Simulation summary

Ag8GaAl2 (space group P2_1/m) / r2SCAN / calculated VBM–CBM gap 0.00 eV
B35 iron germanide, (20-21) facet / r2SCAN / surface energy σ 1.38 J/m2
RbCr3O8 (space group C2/m), (001) facet / r²SCAN+rVV10 / electron affinity (semilocal DFT) 3.10 eV / ionization potential (semilocal DFT) 4.62 eV
ScCoNiSn (space group F-43m), (110) facet / BEEF-vdW, on RPBE's structures / ΔE_ads of H* (DFT, BEEF-vdW) -0.70 eV / E_ads of CH3 (BEEF-vdW) 0.32 eV / BEEF-vdW adsorption energy of H relative to that of CH3 -1.02 eV
NaNbWO6 (space group Imma) / HSE06 / calculated VBM–CBM gap 4.19 eV
NbMoB (space group Cmcm), (170) surface / r2SCAN / surface energy σ 3.32 J/m2
lanthanum borogermanate (LaGeBO5) (space group P3_121) / an optimally tuned hybrid with spin-orbit coupling / calculated VBM–CBM gap 6.93 eV
Ba3Fe2O6 (space group P2_1/c) / r2SCAN / formation energy -2.40 eV per atom